Computed values

According to GW (G0W0 from PBEsol), monoclinic Al₂Ga₃As₃P₂ (Cm, no. 8) (shear strain of +0.75% between the [001] and [010] directions) has a computed energy band gap of 1.9 eV.